DFT results

## SnIn14Zn in #123
r²SCAN results
ε′(633 nm): -42
imaginary part of the dielectric function at 633 nm: 17

## La8SbAs3Te4 in #166
r²SCAN+rVV10 results
ε′(633 nm): 7.9
imaginary part of the dielectric function at 633 nm: 2.4